Within HISS, a vacant oxygen site near the boundary between amorphous Al2O3 and the (-201) face of β-phase Ga2O3 (1.9 Å into the amorphous Al2O3 from interface 2, at a site bonded to 3 Al) (remark: one site in one model; a metastable level in HSE06; the same calculation in HSE06 missed its lab check) is found to have a thermodynamic transition level ε(+1/0) relative to the β-Ga2O3 VBM of 4.84 eV.